Simulation summary

- reactant complex of the gas-phase ligand exchange Cu(acac)2 + BH3 → CuH(acac) + BH2OC(CH3)(CHC(CH3)(O)), doublet; acac: acetylacetonate: PW6B95-D3(BJ)//ωB97X-D3(BJ) (remark: not checked against measurements) enthalpy minus the summed enthalpies of the isolated reactants, all at 298 K -79.2 kJ/mol
- As in place of one Ta atom 0.8 Å below the Si-terminated TaSi2(10-12) surface, As relaxes off the site: r2SCAN+rVV10 on rescaled rev-vdW-DF2 geometries (remark: the same calculation in rev-vdW-DF2 missed its lab check on pure metals) ΔE for host + AsH₃(g) → host with As in place of one Ta + 3/2 H₂(g) + Ta(s) 1.01 eV
- free pair of neutral aluminum and sulfur atoms, lowest electronic state found, relative to the separate atoms: scalar-relativistic CCSD(T) (remark: not checked against measurements) interaction energy at a separation of 0.9 Å 82.10 eV, interaction energy at a separation of 1 Å 55.98 eV, interaction energy at a separation of 1.1 Å 37.96 eV, interaction energy at a separation of 1.2 Å 24.71 eV, interaction energy at a separation of 1.3 Å 14.90 eV, interaction energy at a separation of 1.4 Å 7.884 eV
- MoO₂F(ads) → MoO₂(ads) + F(ads) on the Mo(321) surface: optB88-vdW//rev-vdW-DF2 (remark: the same calculation in rev-vdW-DF2 missed its lab check) energy barrier for the surface reaction from the adsorbed initial state 0.20 eV
- [Au(C₂O₄)(OH)(H₂O)](aq), square planar, singlet, ligand bound by 2 carboxyl O; ligand, in any protonation state: oxalate: ωB97M-V/SMD//B3LYP-D4 with no outer waters IAO-derived charge on the gold atom 1.51 e, intrinsic atomic orbital charge on the oxalate ligand -1.25 e, IAO charge on the hydroxide ligand -0.50 e, net charge of the inner-sphere water molecule in the intrinsic atomic orbital basis 0.25 e, IAO partial charge of the most positively charged hydrogen atom 0.467 e
- Si_3≡Si• near SiO₂ on Si₀.₇₅Ge₀.₂₅(001) strained to the Si lattice, 0.8 Å into the Si0.75Ge0.25 from interface 2, total charge +1, reaction: Si-H → bare Si + H in a nearby bond: r2SCAN + transition-state theory with a kT/h prefactor (remark: one path at one site in one model; the products have a lower arrangement; the same calculation in HSE06 missed its lab check) zero-point-corrected log10 of the reverse reaction rate in s⁻¹ at 125 °C 6.2, zero-point-corrected log10 of the reverse reaction rate in s⁻¹ at 400 °C 9.2
- α-PbO2-type TiO2 with 2 La for Ti and 1 Mo for Ti in 8 formula units, lowest arrangement found, stress-free: PBEsol (remark: the same calculation in r2SCAN+rVV10 missed its lab check; the rutile cell is partly reconstructed; the α-PbO2-type cell is partly reconstructed; these methods wrongly put other TiO2 phases below rutile; the α-PbO2-type cell's phonons weren't tested) energy with the rutile phase taken as zero -208.3 meV per formula unit
- elementary step CH₃I* + * → CH₃* + I* on θ-CuAl₂(001) with Al termination: RPBE//rev-vdW-DF2 energy barrier for the surface reaction from the adsorbed initial state 0.71 eV, transition-state level on the energy profile, with the gas-phase reactant as zero 0.62 eV
- Si₀.₅Ge₀.₅(100) with Si–OH and Ge–H on every dimer, alternating between the two sides of the row, etch step (*Ge)2(*GeH)Si(OH) + HF(g) + HF(g) → (*Ge)2(*GeH)SiF + HF(g) + H2O(g) (HF replacing OH, with a second HF as the proton's relay), at the Si that starts bonded to O at 1.66, Ge at 2.39, Ge at 2.39 and Ge at 2.46 Å, whose 1.66 Å bond breaks, 1.22 nm² cell: r2SCAN+rVV10 (remark: one random arrangement of the alloy) TS imaginary frequency (lower bound) 276 cm-1
- Al in place of one Ni atom in the top plane of the ferromagnetic Ni(100) surface: BEEF-vdW on rescaled rev-vdW-DF2 geometries (remark: the same calculation in rev-vdW-DF2 missed its lab check on pure metals) energy to replace one nickel atom with aluminum, using solid aluminum and ferromagnetic solid nickel as reservoirs -1.56 eV, segregation energy E_seg with respect to the same type of site at a depth of 5.2 Å (negative if this site is favoured) 0.00 eV
- amorphous In-Ga-Zn oxide (In:Ga:Zn = 1:2:1), O atom (bonded to 2 Ga and 1 Zn; 2.56 Å from the defect) at interstitial H (charge -1; as H on metal; nearest metals In at 1.8 Å, Ga at 2.2 Å, Ga at 2.7 Å, Zn at 3.1 Å and In at 3.1 Å): r2SCAN (remark: such values missed their lab check; a learned potential made the glass; usually not the lowest form at this charge) ¹⁷O NMR quadrupolar coupling parameter C_Q 4.42 MHz, asymmetry η_Q of the quadrupole coupling tensor 0.47
- monoclinic hafnium(IV) oxide (space group #14), ruthenium in an interstitial position, net spin 0 μB at charge 0 and 1 μB at charge -1, in a metastable form at charge 0: r2SCAN (remark: a lower electronic state was found; one charge is never the lowest (negative U); the host also self-traps holes; such values missed their lab check) full width at half maximum of the emission band at 0 K for hole capture at charge -1 0.47 eV
- bare (100)-oriented TiC surface, recoil ejection of C from the surface, kick along the outward normal to the C atom, which has 5 C-Ti bonds to the surface and is outermost, 0.75 nm² cell at 0 K, one trajectory after a recoil of 9.722 eV: r2SCAN molecular dynamics peak restoring force on C 5.05 eV/Å, height gained by the carbon atom at the force maximum 1.25 Å, exit angle relative to the surface normal as the carbon breaks free 0 °, E_∥ of C as it clears the surface 0.00 eV, slab kinetic energy as the C atom clears the surface 0.22 eV, maximum substrate atom displacement at the moment of C escape 0.27 Å
- aqueous etch step in which water breaks the Ge-H bond of SiGe (modeled as the cluster Ge(SiH₃)(OH)₂-H), 3 further explicit waters, in pure water, associative path: ωB97M-V/C-PCM//B3LYP-D4 (remark: this method missed its lab check; the change with temperature is unreliable; ωB97M-V's barriers for Ge and SiGe are far above those from measured etch rates) base-10 logarithm of the per-bond Eyring rate (s⁻¹) in neat water at 80 °C -9.4, base-10 logarithm of the per-bond Eyring rate (s⁻¹) in neat water at 160 °C -6.8
- iridium (space group #225), in shear on (111) along [-1-12], other stresses relaxed: r2SCAN (remark: past the first instability in r2SCAN) shortest interatomic distance d(Ir–Ir) at the highest stress for pairs that were neighbours before straining 2.57 Å, max. Ir-Ir interatomic distance at max. stress (zero-strain neighbor list) 2.92 Å
- gas-phase DEA reaction IrOF₃ + e⁻ → IrOF₂⁻ + F: B2GP-PLYP-D3(BJ)//ωB97X-D3(BJ) (remark: not checked against measurements) reaction threshold energy from thermochemistry at 0 K 0.17 eV
- AlCl₂(C₂H₄)⁺ formation from gas-phase AlCl₃(C₂H₄) (e⁻ + AlCl₃(C₂H₄) → AlCl₂(C₂H₄)⁺ + Cl + 2e⁻): PBE0-D3(BJ)//ωB97X-D3(BJ) (remark: not checked against measurements) reaction threshold energy from thermochemistry at 0 K 11.55 eV
- gaseous n-C4F9, name: nonafluorobutyl radical: ωB97X-D3(BJ) lowest Hirshfeld (stockholder) charge at any one fluorine centre -0.07 e, maximum Hirshfeld atomic charge q_max(F) -0.05 e, lowest Hirshfeld (stockholder) charge at any one carbon centre 0.13 e, maximum Hirshfeld atomic charge q_max(C) 0.22 e, lowest Hirshfeld spin population (N_α − N_β) on one F atom 0.00, maximum Hirshfeld net spin (α − β) at any one fluorine centre 0.12
- SiHClBr⁺ formation from gas-phase SiHClBr₂ (e⁻ + SiHClBr₂ → SiHClBr⁺ + Br + 2e⁻): ωB97M-V//ωB97X-D3(BJ) (remark: not checked against measurements) reaction threshold energy from thermochemistry at 0 K 11.52 eV
- clean TiN (100) facet, inhibitor layer of bis(dimethylamino)dimethylsilane (bound by SiMe2(NMe2)2 → SiC4H12N* + C2H6N*), 1.78 nm² cell: rev-vdW-DF2//r2SCAN+rVV10 (remark: r2SCAN+rVV10 missed its lab check on layers' densities and losses) saturation density of molecules, until sites are exhausted or further molecules bind over 0.5 eV more weakly than the first 1.1 molecules per nm²
- solid Ga(C3H9As)I3 (C3H9As has SMILES C[As](C)C), molecular crystal, space group P-1: r2SCAN-D4//rev-vdW-DF2 (remark: the same calculation in rev-vdW-DF2 missed its lab check on differences between like compounds) electronic energy change on sublimation (no vibrational terms) 99.8 kJ/mol, heat of sublimation at 298 K 95.4 kJ/mol, dispersion component (D4) of the static energy of sublimation 54.4 kJ/mol
- aqueous-phase reaction in which peroxyacetic acid oxidizes the Si–H bond of the silicon model cluster Si(SiH₃)₃–H, 3 further explicit waters, etchant at 1 mol/L, one-step oxidation: ωB97M-V/SMD//B3LYP-D4 (remark: this method missed its lab check; B3LYP-D4 and ωB97M-V disagree, so the saddle may be misplaced; probably too high, as this functional overestimates saddles with a long O-O bond) in vacuo electronic energy contribution to the free energy of activation at 25 °C 97.5 kJ/mol, implicit solvation contribution to the free energy barrier at 25 °C 1.7 kJ/mol, ΔZPVE term in ΔG‡ (25 °C) -5.5 kJ/mol, thermal enthalpy part of the Gibbs energy barrier at 25 °C 2.9 kJ/mol, −TΔ‡S (25 °C) 47.7 kJ/mol
- densified form of amorphous SiO₂, one H2O molecule, at one cell's lowest site, centred 2.06 Å from the nearest atom of the undisturbed glass, closest contact H to O 1.47 Å: r2SCAN on r2SCAN+rVV10 geometries (remark: not checked against measurements; the glass is a bond-switching model) E_sol (vs. free gas, < 0 if bound) -0.22 eV
- (0001)-oriented α-Al₂O₃ with a hydroxylated surface (15.3 bridging OH sites/nm²), band of the O-H stretch of hydrogen-bonded OH bonded to two Al (7 modes per cell), 1.4 nm² cell: r2SCAN+rVV10 (remark: such values missed their lab check in r2SCAN+rVV10) intensity-weighted mean harmonic frequency 3577 cm-1, harmonic vibrational frequency upon H-to-D isotopic substitution 2604 cm-1